[HSE06] In4GaAs2P3 [I-4m2]: computed minimum direct energy gap = 0.822 eV